Calculated properties

Q: What does HISS+SOC give for CsNa₂BiF₆ [R3, no. 146]?
A: The calculated smallest direct gap is 6.511 eV.